Calculated properties

Compound  Symmetry  System  Method  Remark  Result
Hf5S2Se6Te2  P3m1  phosphorus incorporated on the tellurium sublattice (PTe) (site 1 of 2), 1 in 6  HSE12s  -  mean density of states in a window of roughly ±0.4 eV centred on E_F 0.082 states/eV per atom
BaBiPt  P-6m2  neutral platinum-on-bismuth antisite defect (PtBi), 24-atom cell  DFT-r2SCAN  -  mean density of states in a window of roughly ±0.4 eV centred on E_F 0.632 states/eV per atom
AgAuPd2Sn4  P2/m  -  r2SCAN+SOC  -  mean density of states in a window of roughly ±0.4 eV centred on E_F 0.352 states/eV per atom
AlLaNiPt  R3m  -  DFT-HSE06  -  mean density of states in a window of roughly ±0.4 eV centred on E_F 0.467 states/eV per atom
PtZn3  Pm-3m  neutral platinum monovacancy (VPt), 32-atom cell  DFT-HSE06  -  mean density of states in a window of roughly ±0.4 eV centred on E_F 0.257 states/eV per atom
Al3Au2Y3  P-62m  platinum incorporated on the gold sublattice (PtAu), 25% Pt  DFT-HSE06  -  mean density of states in a window of roughly ±0.4 eV centred on E_F 0.530 states/eV per atom
quadruple perovskite Cu3Fe4LuO12  -  mercury incorporated on the copper sublattice (HgCu), 1 in 6  DFT-PBEsol  doubtful: the cells may be in different spin or electronic states, so their differences needn't come from the stated change  mean density of states in a window of roughly ±0.4 eV centred on E_F 0.620 states/eV per atom; degree of spin polarisation around E_F -25.68 %; total magnetic moment per cell 17.61 Bohr magnetons; highest spin magnetic moment among all atomic sites 1.929 Bohr magnetons
Fe5Ni4  I4/mmm  manganese incorporated on the iron sublattice (MnFe) (next to 4 Fe and 8 Ni), 1 in 15  DFT-r2SCAN  -  mean density of states in a window of roughly ±0.4 eV centred on E_F 0.720 states/eV per atom; degree of spin polarisation around E_F -62.51 %; total magnetic moment per cell 52.55 Bohr magnetons; highest spin magnetic moment among all atomic sites 3.545 Bohr magnetons
Ag9Mg2Sr  R-3m  -  DFT-PBEsol  -  mean density of states in a window of roughly ±0.4 eV centred on E_F 0.337 states/eV per atom
Ge5SnV3  C2  -  DFT-PBEsol  -  mean density of states in a window of roughly ±0.4 eV centred on E_F 0.554 states/eV per atom; Hill shear modulus 95.99 GPa; Hill Young's modulus E_H 234.3 GPa; largest normal-mode wavenumber at the simulation cell's Brillouin-zone center 278.6 cm⁻¹; VGe2–VSn2 mixing energy (P6222 endmembers as reference) 37.77 meV atom⁻¹; ν (Hill average) 0.221
HfPt3Se8  P-3m1  neutral selenium monovacancy (VSe) (site 4 of 4), 36-atom cell  SOGGA  -  mean density of states in a window of roughly ±0.4 eV centred on E_F 0.253 states/eV per atom
CoSc2Si2  C2/m  bismuth incorporated on the silicon sublattice (BiSi) (next to 1 Co, 7 Sc and 1 Si), 12.5% Bi  DFT (LDA)  -  mean density of states in a window of roughly ±0.4 eV centred on E_F 0.692 states/eV per atom
Zr4Ta2C5  C2/m  -  DFT-r2SCAN  -  mean density of states in a window of roughly ±0.4 eV centred on E_F 0.275 states/eV per atom
Ir9ScTi2  P4/mmm  silver incorporated on the iridium sublattice (AgIr) (site 1 of 4), 11.1% Ag  DFT-r2SCAN  -  mean density of states in a window of roughly ±0.4 eV centred on E_F 0.743 states/eV per atom
AuBi2Pd3Sb6  R-3  phosphorus incorporated on the bismuth sublattice (PBi), 1 in 8  r2SCAN+SOC  -  mean density of states in a window of roughly ±0.4 eV centred on E_F 0.374 states/eV per atom
CGe10Si  Cm  neutral germanium monovacancy (VGe) (site 2 of 10), 36-atom cell  MS1  doubtful: the average over energy may be far from the value at the Fermi level itself, and can even change the other way  mean density of states in a window of roughly ±0.4 eV centred on E_F 0.151 states/eV per atom